formula & symmetry & method & result \\
\hline
LiAlSe2 (lithium aluminum selenide) & Pna21, no. 33 & DFT-r2SCAN & calculated density 3.42 g/cm3; energy above the convex hull of competing phases -101 meV per atom; E_coh 3.83 eV per atom \\
Cs2NaMoBr6 & Fm-3m & r²SCAN+U+rVV10 & calculated density 4.39 g/cm3; energy above the convex hull of competing phases -3 meV per atom \\